Calculated properties

* MgH6Cu3O6Cl2 (P-3m1), neutral Mg-on-Cu antisite, 36-atom cell, from the pure elements: MACE-MPA-0 (machine-learned potential) ΔE_f -4.5 eV
* LaScAgGa (#216), neutral Sc_La, vs. pure elements, 32 atoms/cell: BLYP (remark: doubtful: it includes the strain energy of another functional's geometry) ΔE_f -0.5 eV
* KGaCr2O8 (C2/m), neutral K interstitial, 36-atom cell, from the pure elements: r2SCAN+rVV10 (remark: doubtful: it includes the strain energy of another functional's geometry) ΔE_f -2.3 eV
* TiSn4S9Se (#1), neutral Sn_S (site 9 of 9), vs. pure elements, 30 atoms/cell: PET-OMat-S+D3(BJ) (machine-learned potential) ΔE_f 1.7 eV
* Ca2NiAgC (#123), neutral C_Ni, vs. pure elements, 30 atoms/cell: PET-OMat-S (machine-learned potential) ΔE_f 0.6 eV
* LuPtSn (#157), neutral Pt_Sn, vs. pure elements, 27 atoms/cell: r2SCAN ΔE_f 0.2 eV
* Ga3BN3P (#156), neutral B_P, vs. pure elements, 32 atoms/cell: PET-OMat-S (machine-learned potential) ΔE_f 3.3 eV
* HfZr2TaN4 (#156), neutral V_Ta, vs. pure elements, 32 atoms/cell: optB88-vdW (remark: doubtful: it includes the strain energy of another functional's geometry) ΔE_f 2.7 eV
* NaMgSO4F (#15), neutral Mg_Na, vs. pure elements, 32 atoms/cell: LAK (remark: doubtful: it includes the strain energy of another functional's geometry) ΔE_f 3.5 eV
* Mg2PbSnSe4 (Pmm2), neutral Se vacancy (site 2 of 4), 32-atom cell, from the pure elements: PET-OMat-S (machine-learned potential) ΔE_f 2.3 eV
* Ca3CuRhO6 (#15), neutral Li_i, vs. pure elements, 44 atoms/cell: vdW-DF2 (remark: doubtful: it includes the strain energy of another functional's geometry) ΔE_f -1.4 eV
* MoPtNi2 (#139), neutral V_Pt, vs. pure elements, 32 atoms/cell: r2SCAN+rVV10 ΔE_f 2.5 eV